Relaxed structures from a DFT study of interstitial Ni at the threading edge (a-type) dislocation in GaN (P63mc)

They can include metastable forms and reference structures, such as a clean host or a free molecule. Learned potentials proposed many of the starting structures, and made any amorphous part.

The defect in the dipole's cell (Ga340N340Ni, charge -1, net moment 1 μB), relaxed in r2SCAN:
681
Lattice="27.1075 0 -0.0001 1.6682 27.6389 -0.0003 0 0 10.3674" pbc="T T T"
Ga 19.425 0.172 0.004
Ga 22.783 0.176 0.001
Ga 16.037 0.344 0.01
Ga 26.197 0.349 0
Ga 2.503 0.541 0.001
Ga 12.642 0.549 0.008
Ga 5.9 0.703 0.003
Ga 9.259 0.71 0.005
Ga 17.807 2.949 0.003
Ga 21.119 2.888 0.001
Ga 24.438 2.936 -0.001
Ga 0.705 3.087 -0.001
Ga 14.45 3.111 0.003
Ga 4.125 3.288 0.001
Ga 11.043 3.321 0.002
Ga 7.588 3.472 0.003
Ga 19.514 5.64 -0.001
Ga 18.038 8.448 0
Ga 21.159 8.384 -0.001
Ga 14.956 8.589 0.001
Ga 3.333 8.719 -0.001
Ga 16.615 11.343 0
Ga 15.2 14.3 -0.001
Ga 12.221 14.517 0
Ga 19.743 16.836 -0.001
Ga 16.775 17.058 -0.001
Ga 13.776 17.252 0.003
Ga 7.647 17.408 0
Ga 10.728 17.378 0.003
Ga 18.417 19.798 0.005
Ga 15.403 19.989 0.007
Ga 12.321 20.115 0.006
Ga 9.201 20.173 0.003
Ga 20.613 22.294 0.021
Ga 17.271 22.651 0.03
Ga 14.047 22.812 0.009
Ga 7.605 22.913 0
Ga 10.829 22.902 0.004
Ga 22.742 25.018 0.012
Ga 19.294 25.196 0.033
Ga 15.887 25.427 0.01
Ga 5.923 25.592 -0.001
Ga 9.237 25.643 0.003
Ga 12.543 25.585 0.006
N 21.159 8.387 1.948
N 24.292 8.407 1.947
N 18.036 8.456 1.95
N 27.406 8.521 1.945
N 14.948 8.604 1.949
N 3.338 8.738 1.939
N 11.935 8.819 1.938
N 6.167 9.146 1.894
N 9.121 9.203 1.887
N 19.648 11.209 1.94
N 22.709 11.169 1.936
N 25.764 11.251 1.935
N 16.621 11.36 1.943
N 1.661 11.458 1.936
N 13.629 11.563 1.941
N 4.593 11.774 1.924
N 10.696 11.837 1.924
N 7.637 11.927 1.919
N 21.191 13.95 1.925
N 24.223 13.971 1.921
N 18.192 14.112 1.937
N 27.212 14.179 1.928
N 15.21 14.323 1.942
N 3.067 14.459 1.93
N 12.233 14.538 1.937
N 6.103 14.628 1.932
N 9.185 14.652 1.934
N 22.715 16.658 1.897
N 19.743 16.843 1.931
N 25.677 16.878 1.909
N 16.778 17.083 1.941
N 1.529 17.171 1.927
N 4.564 17.347 1.935
N 13.78 17.271 1.944
N 7.645 17.418 1.94
N 10.731 17.391 1.943
N 24.117 19.534 1.87
N 21.343 19.582 1.87
N 18.418 19.83 1.945
N 27.021 19.875 1.912
N 15.399 19.999 1.949
N 2.963 20.056 1.933
N 6.072 20.154 1.943
N 9.201 20.176 1.948
N 20.506 22.471 1.908
N 24.915 22.453 1.924
N 28.223 22.684 1.939
N 4.369 22.83 1.948
N 22.782 0.149 1.972
N 19.431 0.156 1.975
N 16.028 0.331 1.975
N 26.196 0.314 1.963
N 2.502 0.508 1.964
N 12.638 0.523 1.972
N 5.899 0.681 1.971
N 9.255 0.691 1.974
N 17.808 2.932 1.969
N 21.12 2.874 1.965
N 24.437 2.912 1.964
N 0.706 3.055 1.963
N 14.445 3.09 1.969
N 4.125 3.254 1.969
N 11.04 3.291 1.972
N 7.586 3.463 1.984
N 19.513 5.633 1.96
N 22.762 5.617 1.958
N 16.25 5.727 1.963
N 26.034 5.682 1.959
N 2.254 5.836 1.963
N 12.935 5.898 1.966
N 5.672 6.108 1.976
N 9.521 6.174 1.975
N 12.32 20.122 1.95
N 17.282 22.64 1.983
N 14.05 22.804 1.964
N 7.605 22.904 1.954
N 10.829 22.895 1.959
N 22.767 24.986 1.99
N 19.26 25.22 1.995
N 26.264 25.206 1.959
N 2.569 25.415 1.956
N 15.876 25.406 1.972
N 5.923 25.57 1.96
N 9.234 25.626 1.965
N 12.539 25.567 1.968
Ga 22.662 18.467 2.507
Ga 19.849 18.71 2.537
Ga 18.921 21.64 2.542
Ga 19.455 2.008 2.595
Ga 22.779 2.003 2.593
Ga 26.153 2.149 2.593
Ga 16.091 2.163 2.599
Ga 2.453 2.341 2.596
Ga 12.703 2.36 2.601
Ga 5.885 2.535 2.601
Ga 9.287 2.547 2.602
Ga 21.132 4.717 2.593
Ga 17.86 4.775 2.595
Ga 24.409 4.754 2.592
Ga 0.623 4.888 2.593
Ga 14.551 4.924 2.595
Ga 4.016 5.084 2.6
Ga 11.166 5.127 2.6
Ga 7.575 5.322 2.638
Ga 19.576 7.475 2.594
Ga 22.732 7.458 2.593
Ga 25.887 7.52 2.593
Ga 16.44 7.567 2.596
Ga 1.903 7.658 2.595
Ga 13.348 7.719 2.596
Ga 4.936 7.87 2.597
Ga 10.349 7.927 2.595
Ga 21.168 10.224 2.591
Ga 24.259 10.243 2.589
Ga 18.092 10.296 2.594
Ga 15.058 10.449 2.594
Ga 27.327 10.359 2.59
Ga 3.232 10.576 2.589
Ga 12.066 10.657 2.59
Ga 6.152 10.941 2.59
Ga 9.149 10.985 2.589
Ga 19.652 13.041 2.587
Ga 22.711 12.997 2.582
Ga 25.768 13.08 2.582
Ga 16.643 13.203 2.59
Ga 1.664 13.296 2.584
Ga 13.657 13.408 2.591
Ga 4.627 13.587 2.589
Ga 10.683 13.646 2.592
Ga 7.65 13.724 2.591
Ga 21.185 15.769 2.572
Ga 24.242 15.786 2.569
Ga 18.201 15.954 2.582
Ga 27.233 16.011 2.575
Ga 15.228 16.17 2.591
Ga 3.091 16.287 2.584
Ga 6.121 16.445 2.59
Ga 12.228 16.364 2.594
Ga 9.184 16.469 2.593
Ga 25.655 18.693 2.558
Ga 16.869 18.932 2.59
Ga 1.487 19.007 2.577
Ga 13.832 19.106 2.594
Ga 4.541 19.175 2.586
Ga 7.642 19.244 2.591
Ga 10.75 19.219 2.594
Ga 23.634 21.192 2.645
Ga 26.675 21.679 2.558
Ga 15.631 21.824 2.59
Ga 2.785 21.878 2.577
Ga 6.006 21.984 2.586
Ga 9.216 22.008 2.591
Ga 12.42 21.953 2.593
Ga 20.921 24.158 2.578
Ga 24.579 24.268 2.577
Ga 17.522 24.457 2.592
Ga 28.026 24.5 2.58
Ga 14.173 24.634 2.594
Ga 4.281 24.659 2.585
Ga 7.591 24.739 2.591
Ga 10.875 24.73 2.594
Ga 22.763 26.867 2.593
Ga 19.355 27.037 2.597
Ga 26.192 27.042 2.588
Ga 2.505 27.244 2.59
Ga 15.961 27.235 2.599
Ga 5.9 27.409 2.592
Ga 12.585 27.408 2.597
Ga 9.247 27.47 2.595
Ga 7.66 8.439 2.719
N 22.712 18.416 4.447
N 19.579 7.473 4.542
N 22.731 7.458 4.54
N 25.882 7.52 4.538
N 16.45 7.56 4.541
N 1.889 7.651 4.533
N 13.371 7.704 4.535
N 4.908 7.847 4.525
N 10.389 7.898 4.522
N 7.668 8.149 4.513
N 21.168 10.212 4.533
N 24.264 10.232 4.531
N 18.087 10.279 4.535
N 27.337 10.343 4.53
N 15.053 10.427 4.536
N 3.246 10.556 4.528
N 12.06 10.636 4.53
N 6.171 10.896 4.508
N 9.138 10.944 4.505
N 19.642 13.017 4.525
N 22.716 12.978 4.521
N 25.786 13.06 4.52
N 16.627 13.176 4.532
N 1.687 13.273 4.524
N 13.641 13.382 4.533
N 4.648 13.56 4.521
N 10.67 13.621 4.524
N 7.654 13.701 4.519
N 21.182 15.736 4.506
N 24.263 15.761 4.501
N 18.179 15.918 4.522
N 27.253 15.989 4.513
N 15.212 16.143 4.535
N 3.11 16.265 4.523
N 12.216 16.344 4.534
N 6.13 16.429 4.527
N 9.181 16.453 4.53
N 19.79 18.634 4.496
N 25.662 18.678 4.483
N 16.859 18.904 4.536
N 1.494 18.988 4.52
N 13.827 19.089 4.542
N 4.546 19.163 4.53
N 7.644 19.236 4.536
N 10.747 19.209 4.54
N 23.522 21.286 4.514
N 18.881 21.62 4.55
N 26.673 21.687 4.516
N 2.788 21.882 4.535
N 6.008 21.988 4.542
N 9.217 22.011 4.547
N 24.594 24.31 4.548
N 28.028 24.528 4.546
N 4.283 24.681 4.548
N 19.453 2.032 4.562
N 22.783 2.029 4.559
N 16.093 2.189 4.562
N 26.157 2.185 4.554
N 2.455 2.377 4.558
N 12.703 2.39 4.565
N 5.888 2.559 4.569
N 9.286 2.569 4.572
N 21.133 4.731 4.552
N 17.863 4.79 4.554
N 24.409 4.773 4.551
N 0.621 4.913 4.551
N 14.558 4.941 4.555
N 4.013 5.113 4.561
N 11.171 5.151 4.564
N 7.581 5.333 4.595
N 15.631 21.819 4.554
N 12.422 21.953 4.551
N 20.958 24.221 4.586
N 17.521 24.486 4.567
N 10.875 24.745 4.556
N 14.173 24.652 4.56
N 7.592 24.755 4.552
N 22.769 26.897 4.571
N 19.363 27.069 4.569
N 26.2 27.085 4.554
N 2.509 27.28 4.553
N 15.96 27.266 4.565
N 5.903 27.437 4.558
N 12.582 27.432 4.564
N 9.248 27.492 4.561
Ga 24.08 19.551 5.11
Ga 24.91 22.462 5.119
Ga 19.431 0.177 5.193
Ga 22.783 0.174 5.183
Ga 16.034 0.35 5.195
Ga 26.197 0.349 5.183
Ga 2.503 0.54 5.184
Ga 12.643 0.548 5.191
Ga 5.901 0.702 5.186
Ga 9.26 0.708 5.189
Ga 17.808 2.95 5.187
Ga 21.119 2.89 5.185
Ga 24.437 2.935 5.183
Ga 0.705 3.086 5.183
Ga 14.45 3.112 5.188
Ga 4.126 3.287 5.184
Ga 11.044 3.321 5.186
Ga 7.589 3.471 5.187
Ga 19.514 5.64 5.183
Ga 22.76 5.626 5.182
Ga 16.256 5.734 5.181
Ga 26.029 5.695 5.179
Ga 2.247 5.851 5.176
Ga 12.946 5.906 5.176
Ga 5.675 6.131 5.173
Ga 9.52 6.205 5.171
Ga 18.038 8.449 5.184
Ga 21.159 8.384 5.183
Ga 24.291 8.404 5.182
Ga 27.402 8.513 5.182
Ga 14.956 8.589 5.185
Ga 3.333 8.719 5.183
Ga 11.949 8.797 5.182
Ga 6.204 9.091 5.165
Ga 9.099 9.149 5.16
Ga 19.644 11.198 5.182
Ga 22.711 11.161 5.18
Ga 25.771 11.24 5.18
Ga 16.615 11.343 5.184
Ga 1.673 11.44 5.178
Ga 13.625 11.542 5.182
Ga 4.616 11.746 5.176
Ga 10.681 11.81 5.178
Ga 7.642 11.903 5.176
Ga 21.188 13.938 5.177
Ga 24.23 13.961 5.174
Ga 18.182 14.093 5.181
Ga 27.226 14.163 5.172
Ga 15.201 14.302 5.183
Ga 3.086 14.438 5.176
Ga 12.221 14.518 5.184
Ga 6.114 14.612 5.18
Ga 9.182 14.637 5.182
Ga 22.718 16.649 5.159
Ga 19.735 16.807 5.169
Ga 25.683 16.871 5.161
Ga 16.776 17.063 5.184
Ga 1.539 17.152 5.171
Ga 4.572 17.333 5.179
Ga 13.777 17.253 5.188
Ga 7.648 17.408 5.183
Ga 10.73 17.378 5.187
Ga 18.446 19.799 5.186
Ga 27.002 19.862 5.161
Ga 2.956 20.047 5.175
Ga 15.416 19.983 5.193
Ga 12.328 20.114 5.19
Ga 6.071 20.151 5.182
Ga 9.204 20.173 5.186
Ga 17.299 22.647 5.184
Ga 28.214 22.691 5.16
Ga 4.367 22.841 5.176
Ga 14.067 22.808 5.189
Ga 7.607 22.913 5.183
Ga 10.837 22.901 5.187
Ga 22.771 25.012 5.197
Ga 19.268 25.235 5.202
Ga 26.261 25.243 5.179
Ga 2.566 25.444 5.179
Ga 15.887 25.424 5.195
Ga 5.924 25.591 5.183
Ga 9.238 25.642 5.186
Ga 12.546 25.582 5.189
Ga 21.329 19.334 5.295
Ga 20.424 22.517 5.33
N 24.144 19.495 7.018
N 26.2 0.319 7.147
N 2.504 0.51 7.147
N 21.119 2.872 7.149
N 24.437 2.912 7.147
N 0.707 3.057 7.147
N 19.512 5.633 7.144
N 22.761 5.617 7.142
N 16.251 5.726 7.146
N 26.033 5.682 7.143
N 2.254 5.837 7.147
N 12.937 5.897 7.15
N 21.159 8.388 7.132
N 24.292 8.408 7.13
N 18.036 8.457 7.134
N 27.405 8.522 7.129
N 14.949 8.605 7.133
N 3.339 8.737 7.122
N 11.936 8.819 7.121
N 6.167 9.146 7.078
N 9.121 9.203 7.071
N 19.649 11.211 7.123
N 22.709 11.171 7.12
N 25.762 11.253 7.119
N 16.622 11.362 7.127
N 1.662 11.456 7.119
N 13.63 11.563 7.124
N 4.593 11.773 7.108
N 10.696 11.837 7.108
N 7.638 11.927 7.103
N 21.192 13.957 7.108
N 24.22 13.977 7.105
N 18.195 14.117 7.12
N 27.213 14.175 7.11
N 15.211 14.322 7.125
N 3.067 14.458 7.114
N 12.234 14.538 7.121
N 6.104 14.628 7.115
N 9.186 14.652 7.118
N 22.711 16.683 7.078
N 19.75 16.854 7.1
N 25.683 16.868 7.092
N 16.78 17.079 7.124
N 1.531 17.17 7.111
N 4.566 17.346 7.119
N 13.782 17.271 7.128
N 7.647 17.417 7.124
N 10.733 17.39 7.127
N 21.34 19.619 7.133
N 18.415 19.816 7.114
N 27.033 19.879 7.101
N 15.399 20 7.133
N 2.97 20.056 7.116
N 12.32 20.122 7.133
N 6.075 20.155 7.126
N 9.203 20.177 7.131
N 25.04 22.499 7.068
N 17.269 22.645 7.134
N 28.258 22.693 7.116
N 4.38 22.833 7.13
N 14.047 22.806 7.142
N 7.609 22.905 7.137
N 10.829 22.896 7.141
N 26.277 25.22 7.144
N 2.575 25.42 7.139
N 5.925 25.572 7.143
N 9.235 25.627 7.148
N 19.432 0.147 7.161
N 22.784 0.149 7.153
N 16.034 0.32 7.158
N 12.639 0.522 7.155
N 5.9 0.682 7.154
N 9.256 0.691 7.157
N 17.809 2.928 7.152
N 14.447 3.086 7.153
N 4.126 3.255 7.152
N 11.041 3.29 7.156
N 7.587 3.463 7.168
N 5.672 6.108 7.159
N 9.522 6.174 7.159
N 20.518 22.403 7.213
N 22.779 24.975 7.169
N 19.273 25.19 7.164
N 15.877 25.403 7.155
N 12.539 25.567 7.151
Ga 25.677 18.68 7.747
Ga 23.849 21.205 7.743
Ga 19.454 2.004 7.782
Ga 22.779 2.003 7.777
Ga 16.094 2.157 7.784
Ga 26.155 2.152 7.777
Ga 2.454 2.343 7.78
Ga 12.704 2.359 7.785
Ga 5.886 2.535 7.785
Ga 9.288 2.547 7.786
Ga 21.131 4.716 7.778
Ga 17.86 4.773 7.779
Ga 24.408 4.755 7.776
Ga 0.624 4.889 7.777
Ga 14.552 4.922 7.779
Ga 4.016 5.085 7.784
Ga 11.166 5.126 7.784
Ga 7.575 5.322 7.822
Ga 19.576 7.475 7.778
Ga 22.731 7.458 7.777
Ga 25.887 7.521 7.776
Ga 16.441 7.566 7.779
Ga 1.903 7.659 7.778
Ga 13.349 7.718 7.78
Ga 4.936 7.87 7.78
Ga 10.349 7.927 7.778
Ga 21.169 10.225 7.775
Ga 24.258 10.244 7.774
Ga 18.093 10.297 7.778
Ga 15.06 10.449 7.778
Ga 27.327 10.36 7.774
Ga 3.232 10.575 7.773
Ga 12.067 10.657 7.774
Ga 6.152 10.941 7.774
Ga 9.149 10.985 7.772
Ga 19.654 13.043 7.772
Ga 22.71 12.999 7.768
Ga 25.766 13.082 7.767
Ga 16.645 13.205 7.775
Ga 1.665 13.294 7.768
Ga 13.658 13.407 7.775
Ga 4.627 13.586 7.773
Ga 10.684 13.645 7.776
Ga 7.651 13.724 7.775
Ga 21.188 15.775 7.763
Ga 24.238 15.792 7.759
Ga 18.206 15.956 7.774
Ga 27.237 16.004 7.761
Ga 15.228 16.166 7.777
Ga 3.093 16.286 7.769
Ga 6.122 16.445 7.774
Ga 12.229 16.364 7.778
Ga 9.185 16.469 7.777
Ga 22.712 18.473 7.761
Ga 19.806 18.686 7.788
Ga 16.857 18.922 7.781
Ga 1.497 19.005 7.762
Ga 13.83 19.106 7.781
Ga 4.545 19.174 7.77
Ga 7.644 19.244 7.775
Ga 10.75 19.219 7.778
Ga 18.786 21.609 7.813
Ga 26.735 21.692 7.756
Ga 15.613 21.826 7.782
Ga 2.804 21.88 7.762
Ga 6.012 21.984 7.77
Ga 9.217 22.008 7.775
Ga 12.417 21.953 7.777
Ga 20.941 24.199 7.835
Ga 24.606 24.273 7.77
Ga 17.514 24.456 7.79
Ga 28.036 24.506 7.763
Ga 14.17 24.634 7.781
Ga 4.285 24.661 7.769
Ga 7.592 24.739 7.774
Ga 10.874 24.73 7.778
Ga 22.771 26.866 7.782
Ga 19.359 27.022 7.792
Ga 26.198 27.05 7.774
Ga 2.508 27.247 7.774
Ga 15.96 27.233 7.785
Ga 5.901 27.411 7.776
Ga 12.584 27.408 7.781
Ga 9.247 27.471 7.779
Ga 7.66 8.439 7.902
Ni 21.587 21.256 8.463
N 23.663 21.238 9.595
N 19.452 2.032 9.746
N 22.785 2.032 9.742
N 16.092 2.188 9.746
N 26.158 2.185 9.738
N 2.456 2.378 9.742
N 12.701 2.391 9.748
N 21.133 4.731 9.736
N 17.862 4.789 9.738
N 24.41 4.774 9.734
N 0.621 4.913 9.735
N 14.558 4.941 9.739
N 4.013 5.114 9.745
N 11.171 5.151 9.747
N 19.579 7.473 9.725
N 22.731 7.458 9.724
N 25.882 7.52 9.721
N 16.449 7.559 9.724
N 1.889 7.652 9.717
N 13.371 7.704 9.719
N 4.908 7.847 9.709
N 10.389 7.898 9.706
N 7.668 8.149 9.697
N 21.168 10.212 9.717
N 24.263 10.232 9.715
N 18.087 10.279 9.719
N 27.336 10.344 9.714
N 15.053 10.426 9.719
N 3.246 10.555 9.712
N 12.06 10.635 9.713
N 6.17 10.896 9.692
N 9.138 10.944 9.688
N 19.642 13.017 9.709
N 22.714 12.979 9.705
N 25.781 13.063 9.704
N 16.628 13.175 9.716
N 1.686 13.272 9.708
N 13.64 13.38 9.717
N 4.647 13.56 9.704
N 10.669 13.621 9.707
N 7.653 13.701 9.702
N 21.174 15.739 9.69
N 24.244 15.771 9.687
N 18.184 15.916 9.71
N 27.252 15.985 9.698
N 15.208 16.137 9.719
N 3.109 16.265 9.707
N 12.214 16.343 9.718
N 6.129 16.428 9.711
N 9.18 16.453 9.714
N 22.676 18.442 9.66
N 19.759 18.621 9.696
N 25.661 18.668 9.673
N 16.829 18.89 9.72
N 1.494 18.987 9.703
N 13.814 19.088 9.725
N 4.545 19.163 9.714
N 7.641 19.236 9.72
N 10.742 19.208 9.724
N 18.72 21.61 9.743
N 26.688 21.695 9.715
N 15.588 21.828 9.739
N 2.793 21.883 9.72
N 6.008 21.988 9.726
N 9.212 22.011 9.731
N 12.405 21.955 9.734
N 24.593 24.306 9.738
N 28.031 24.53 9.729
N 4.284 24.682 9.732
N 10.871 24.746 9.74
N 14.166 24.657 9.745
N 7.591 24.756 9.736
N 26.201 27.086 9.74
N 2.51 27.282 9.737
N 15.956 27.27 9.748
N 5.903 27.438 9.741
N 12.58 27.435 9.747
N 9.247 27.493 9.745
N 5.888 2.56 9.753
N 9.285 2.571 9.755
N 7.58 5.333 9.779
N 20.958 24.277 9.777
N 17.512 24.491 9.754
N 22.777 26.91 9.754
N 19.356 27.06 9.755
Ga 6.204 9.091 10.348
Ga 9.099 9.149 10.344
Ga 22.692 16.686 10.347
Ga 25.677 16.864 10.345
Ga 24.071 19.53 10.317
Ga 21.288 19.664 10.338
Ga 26.998 19.861 10.342
Ga 24.908 22.461 10.326
Ga 22.76 5.626 10.365
Ga 16.256 5.734 10.365
Ga 26.029 5.695 10.363
Ga 2.247 5.851 10.36
Ga 12.945 5.906 10.36
Ga 5.675 6.131 10.357
Ga 9.519 6.205 10.355
Ga 24.29 8.405 10.365
Ga 27.402 8.514 10.366
Ga 11.949 8.797 10.366
Ga 19.644 11.199 10.366
Ga 22.71 11.163 10.363
Ga 25.769 11.243 10.363
Ga 1.672 11.439 10.362
Ga 13.624 11.541 10.366
Ga 4.616 11.746 10.36
Ga 10.681 11.81 10.362
Ga 7.642 11.903 10.359
Ga 21.186 13.945 10.359
Ga 24.224 13.97 10.356
Ga 18.184 14.097 10.364
Ga 27.225 14.162 10.357
Ga 3.085 14.438 10.36
Ga 6.114 14.612 10.363
Ga 9.182 14.637 10.366
Ga 1.536 17.152 10.354
Ga 4.57 17.333 10.363
Ga 2.955 20.047 10.359
Ga 6.07 20.151 10.366
Ga 28.222 22.695 10.353
Ga 4.368 22.842 10.362
Ga 26.259 25.241 10.362
Ga 2.566 25.445 10.363
